Simulation summary

Crystal & Symmetry & System & Method & Remark & Result \\
\hline
B2 CoAl & Pm-3m & - & GGA-PBE & without LO-TO splitting & highest optical phonon frequency at Γ 338 cm-1 \\
PbWS$_{2}$Se$_{2}$ & #10 & - & rev-vdW-DF2 & - & shortest bond length from W to its first coordination sphere 2.422 Å; maximum first-shell bond length around tungsten 2.512 Å \\
SnMoS$_{3}$Se & #156 & - & PBE+D3(BJ) & doubtful & c-axis length 12.24 Å \\
ScAl$_{2}$InO$_{6}$ & #146 & - & GGA-PBE & - & m$_{h}$* (harmonic average over directions) 2.139 m_0 \\
HPbOCl & Pnma & +6.75% shear strain between [001] and [010] & HSE06@PBE & - & computed band gap 4.31 eV \\
ordered AlP$_{0.5}$Sb$_{0.5}$ & #160 & - & revPBE+D3(BJ) & - & mean atomic volume 23.8 Å^3/atom \\
cubic BaSnO$_{3}$ & #221 & relaxed from Pmmm & GGA-PBE & - & relative total energy (Pm$\bar{3}$m phase taken as zero) 0.00 meV/atom \\
SnPbZrTiO$_{6}$ & #25 & - & GGA-PBEsol & - & m$_{h}$* (harmonic average over directions) 0.480 m_0 \\